crystal, symmetry, theory, theoretical band gap [eV]
orthorhombic Ba2P2Sn, No. 62, hybrid DFT (HSE06), 1.05